Crystal	Space group	Case	Method	Result
CoIr2	P-3m1	-	PW91	density of states within about 0.2 eV of the Fermi energy 1.068 states/eV per atom; Fermi velocity averaged over the Fermi surface 4.632 10⁵ m/s; spin polarization P close to the Fermi level -17.01 %; maximum local spin moment 1.472 Bohr magnetons
B2 CoFe(110) surface	-	12.1-Å-thick slab	r²SCAN	density of states within about 0.2 eV of the Fermi energy 0.362 states/eV per atom; spin polarization P close to the Fermi level -34.34 %; maximum local spin moment 3.140 Bohr magnetons